Computed values

| Crystal | System | Method | Remark | Result |
|---|---|---|---|---|
| amorphous InGaZnO4 of low density (5.53 g/cm³) | O atom (bonded to 2 In, 1 Ga and 1 Zn; 3.41 Å from the defect) at an O vacancy (charge 0; the missing O was bonded to 3 In and 1 Ga; nearest metals In at 1.7 Å, Ga at 1.8 Å, In at 2.4 Å, In at 2.6 Å and Zn at 3.3 Å) | HSE06 on r2SCAN geometries | such values missed their lab check; a learned potential made the glass; the sign means little, as η is near 1 | ¹⁷O QCC (C_Q) 1.53 MHz |
| amorphous In-Ga-Zn oxide (In:Ga:Zn = 4:2:3) | O atom (bonded to 3 In; 2.73 Å from the defect) at interstitial H (charge -1; as H on metal; nearest metals In at 1.9 Å, In at 2.1 Å, In at 3.0 Å, Zn at 3.3 Å and Ga at 3.6 Å) | r2SCAN meta-GGA | such values missed their lab check; a learned potential made the glass; usually not the lowest form at this charge | ¹⁷O QCC (C_Q) 5.05 MHz; electric-field-gradient (EFG) asymmetry η 0.48 |
| amorphous InGaO_x (In/Ga = 1/1) | O atom (bonded to 3 In; 3.31 Å from the defect) at interstitial H (charge +1; as a hydroxyl; nearest metals Ga at 2.4 Å, In at 2.7 Å, Ga at 2.8 Å, In at 2.9 Å and In at 3.1 Å) | r2SCAN meta-GGA | such values missed their lab check; a learned potential made the glass; includes a lasting rearrangement of the glass | ¹⁷O QCC (C_Q) 3.86 MHz; electric-field-gradient (EFG) asymmetry η 0.85 |
| amorphous indium gallium zinc oxide with an atomic ratio of In:Ga:Zn = 5:1:6 | O atom (bonded to 1 In and 3 Zn; 3.57 Å from the defect) at an O vacancy (charge 0; the missing O was bonded to 2 In and 2 Zn; nearest metals In at 1.4 Å, Zn at 2.2 Å, Zn at 2.6 Å, Zn at 2.6 Å and In at 2.7 Å) | LAK on r2SCAN geometries | such values missed their lab check; a learned potential made the glass | ¹⁷O QCC (C_Q) -2.34 MHz |
| In₂O₃ in the amorphous state | O atom (bonded to 3 In; 2.77 Å from the defect) at an O vacancy holding two H (charge 0; as two H on metals; the missing O was bonded to 4 In; nearest metals In at 2.1 Å, In at 2.4 Å, In at 2.7 Å, In at 2.8 Å and In at 3.5 Å) | LAK on r2SCAN geometries | such values missed their lab check; a learned potential made the glass; includes a lasting rearrangement of the glass | ¹⁷O QCC (C_Q) 3.94 MHz |
| amorphous indium gallium zinc oxide with an atomic ratio of In:Ga:Zn = 5:1:3 | O atom (bonded to 3 In at 2.11 to 2.16 Å), undefected host, quenched structure no. 1 | r2SCAN with semicore states | such values missed their lab check; a learned potential made the glass | ¹⁷O QCC (C_Q) 2.27 MHz |
| amorphous indium gallium zinc oxide with an atomic ratio of In:Ga:Zn = 2:1:1 | O atom (bonded to 3 In; 3.12 Å from the defect) at interstitial H (charge -1; as H on metal; nearest metals Zn at 1.7 Å, Zn at 1.8 Å, In at 2.1 Å, In at 3.1 Å and In at 3.3 Å) | HSE06 on r2SCAN geometries | such values missed their lab check; a learned potential made the glass; usually not the lowest form at this charge | ¹⁷O QCC (C_Q) 3.85 MHz |
| amorphous indium gallium zinc oxide with an atomic ratio of In:Ga:Zn = 2:1:2 | O atom (bonded to 1 In and 3 Zn; 3.22 Å from the defect) at an O vacancy (charge 0; the missing O was bonded to 2 In and 2 Zn; nearest metals Zn at 1.6 Å, Zn at 1.7 Å, In at 1.9 Å, In at 2.6 Å and Ga at 3.4 Å) | HSE06 on r2SCAN geometries | such values missed their lab check; a learned potential made the glass | ¹⁷O QCC (C_Q) 1.48 MHz |
| amorphous InGaO_x (In/Ga = 1/5) | O atom (bonded to 3 Ga; 3.87 Å from the defect) at interstitial H (charge +1; as a hydroxyl; nearest metals In at 2.4 Å, Ga at 2.5 Å, In at 2.6 Å, Ga at 3.0 Å and Ga at 3.4 Å) | LAK on r2SCAN geometries | such values missed their lab check; a learned potential made the glass | ¹⁷O QCC (C_Q) 5.76 MHz |
| amorphous InGaO_x (In/Ga = 2/1) | O atom (bonded to 4 In; 3.70 Å from the defect) at an O vacancy (charge +2; the missing O was bonded to 3 In and 1 Ga; nearest metals Ga at 2.1 Å, In at 2.4 Å, In at 2.6 Å, Ga at 3.2 Å and In at 3.3 Å) | r2SCAN meta-GGA | such values missed their lab check; a learned potential made the glass | ¹⁷O QCC (C_Q) 2.92 MHz; electric-field-gradient (EFG) asymmetry η 0.35 |
| amorphous indium gallium zinc oxide with an atomic ratio of In:Ga:Zn = 2:2:1 | O atom (bonded to 1 In and 2 Ga; 3.76 Å from the defect) at interstitial H (charge -1; as a hydroxyl; nearest metals Zn at 2.5 Å, In at 2.7 Å, Zn at 2.7 Å, In at 3.0 Å and Ga at 3.1 Å) | r2SCAN meta-GGA | such values missed their lab check; a learned potential made the glass; metals trap two of the electrons, and in HSE06 such forms are almost never as stable as charge +1 | ¹⁷O QCC (C_Q) 5.05 MHz; electric-field-gradient (EFG) asymmetry η 0.30 |
| amorphous indium gallium zinc oxide with an atomic ratio of In:Ga:Zn = 1:4:1 | O atom (neighbours Ga at 1.81 Å (which has 4 O), Ga at 1.84 Å (4 O), Ga at 2.01 Å (5 O); 2.26 Å from the defect) at an O vacancy holding one H (charge +1; as H on metal; the missing O was bonded to 3 Ga; nearest metals Ga at 1.8 Å, Ga at 2.0 Å, Ga at 2.1 Å, Ga at 2.8 Å and Ga at 3.4 Å) | LAK on r2SCAN geometries | such values missed their lab check; a learned potential made the glass | ¹⁷O QCC (C_Q) 5.75 MHz; electric-field-gradient (EFG) asymmetry η 0.51 |
| amorphous Ga2O3 | O atom (bonded to 3 Ga; 3.78 Å from the defect) at an O vacancy (charge +2; the missing O was bonded to 3 Ga; nearest metals Ga at 2.6 Å, Ga at 2.8 Å, Ga at 2.8 Å, Ga at 3.0 Å and Ga at 3.2 Å) | HSE06 on r2SCAN geometries | such values missed their lab check; a learned potential made the glass | ¹⁷O QCC (C_Q) 4.97 MHz |
| amorphous In-Zn oxide (In:Zn = 1:3) | O atom (bonded to 4 Zn at 1.93 to 2.03 Å), defect-free, quenched sample 3 | r2SCAN meta-GGA | such values missed their lab check; a learned potential made the glass | ¹⁷O QCC (C_Q) 2.66 MHz; electric-field-gradient (EFG) asymmetry η 0.14 |
| amorphous In-Ga oxide (In:Ga = 3:1) | O atom (bonded to 2 In and 1 Ga; 1.50 Å from the defect) at interstitial H (charge +1; as a hydroxyl; nearest metals Ga at 2.4 Å, In at 2.5 Å, Ga at 2.5 Å, In at 2.5 Å and In at 2.6 Å) | LAK on r2SCAN geometries | such values missed their lab check; a learned potential made the glass; the structure isn't a minimum in HSE06 | ¹⁷O QCC (C_Q) 2.99 MHz |
| amorphous indium gallium zinc oxide with an atomic ratio of In:Ga:Zn = 4:1:1 | O atom (bonded to 2 In, 1 Ga and 1 Zn; 2.77 Å from the defect) at an O vacancy holding one H (charge -1; as H on metal; the missing O was bonded to 1 In and 2 Ga; nearest metals Zn at 1.7 Å, In at 1.8 Å, In at 2.3 Å, In at 2.4 Å and Ga at 3.5 Å) | LAK on r2SCAN geometries | such values missed their lab check; a learned potential made the glass; metals trap two of the electrons, and in HSE06 such forms are almost never as stable as charge +1 | ¹⁷O QCC (C_Q) 3.03 MHz |
| amorphous In-Zn oxide (In:Zn = 1:1) | O atom (neighbours Zn at 1.91 Å (which has 4 O), Zn at 1.97 Å (3 O), In at 2.18 Å (5 O), In at 2.48 Å (6 O); 3.02 Å from the defect) at interstitial H (charge -1; as H on metal; nearest metals Zn at 1.6 Å, Zn at 1.8 Å, In at 2.6 Å, In at 2.8 Å and Zn at 3.2 Å) | HSE06 on r2SCAN geometries | such values missed their lab check; a learned potential made the glass; usually not the lowest form at this charge; includes a lasting rearrangement of the glass | ¹⁷O QCC (C_Q) 2.50 MHz; electric-field-gradient (EFG) asymmetry η 0.68 |